GaP (F-43m), recoiling P atom, bonded to 4 Ga, 144-atom cell at 0 K, kicked along [-0.08 -1 -0.75], 33° from pointing at a bonded neighbour, on a line that passes 0.6 Å from the P atom 3.8 Å ahead, one trajectory after a recoil of 20.6 eV
functional: r2SCAN molecular dynamics
time of maximum potential energy: 154.2 fs
distance of the primary knock-on atom (PKA) from its initial position when the potential energy is highest: 5.46 Å
shortest Ga-Ga interatomic distance in the supercell during the trajectory: 2.42 Å
shortest Ga-P interatomic distance in the supercell during the trajectory: 1.67 Å
shortest P-P interatomic distance in the supercell during the trajectory: 1.90 Å